Y2CuAgO4 [P-6m2]
functional: DFT-PBEsol
shear modulus (VRH average): 32.77 GPa
VRH Young's modulus: 90.25 GPa
elastic tensor component C11: 183.1 GPa
elastic tensor component C12: 65.71 GPa
elastic tensor component C13: 88.61 GPa